First-principles data

Q: What does PET-OMat-S (machine-learned potential) give for Mn2PtCu8 in C2/m (remark: not the ground state; without LO-TO splitting)?
A: The top optical phonon is 244 cm⁻¹.

Q: What does GGA-PBEsol give for an ultrathin sheet of As4S3Te3?
A: The lattice constant a is 3.781 Å, the lattice constant b is 6.665 Å, the mean distance to the nearest neighbour is 2.538 Å, the height between the outermost atoms is 6.767 Å, the shortest distance from As to its first shell of neighbours is 2.341 Å and the longest distance from As to its first shell of neighbours is 3.251 Å.

Q: What does MACE-MPA-0 (machine-learned potential) give for α-quartz SiO2 in P3_221 (+4.5% shear strain between [0001] and [11-20])?
A: The energy relative to the unstrained cell is 4.405 meV/atom and the shear stress is 2.317 GPa.

Task: estimate the MACE-MPA-0 (machine-learned potential) result for HfNb4CN4 in R3m.
Answer: energy of formation -1.1 eV per atom

Q: What does GGA-PBEsol give for SC16 AlAs (on the lattice of GaAs)?
A: The elastic constant C44 is 44.19 GPa, the Poisson's ratio (Hill average) is 0.260, the longitudinal speed of sound in a polycrystal is 5.668 km/s, the transverse speed of sound in a polycrystal is 3.230 km/s and the elastic Debye temperature is 388.6 K.
Measurements on unstrained AlAs (F-43m) find a longitudinal speed of sound of 5.7 km/s (approximate, derived from GaAs/AlAs superlattice line frequencies with elastic model, along growth axis, Raman folded acoustic phonons). Measurements on unstrained AlAs (cubic, F-43m) find a Debye temperature of 417 K (300 K). Measurements on unstrained AlAs (zincblende, F-43m) find a Poisson's ratio of 0.3.

Q: What does HSE give for Ba2PbTe3 in P-3m1?
A: The density is 5.907 g/cm³, the mean distance to the nearest neighbour is 3.409 Å, the lattice constant a is 4.861 Å, the lattice constant c is 11.88 Å and the mean distance from the Pb site to its 6 nearest neighbours is 3.330 Å.

Q: What does HLE17 give for K3SiTe3 in C2/m?
A: The calculated band gap is 2.1 eV.

Task: estimate the B1WC result for In2Ti2O7 in C2/m (-2% biaxial strain in the (001) plane).
Answer: calculated smallest direct gap 4.751 eV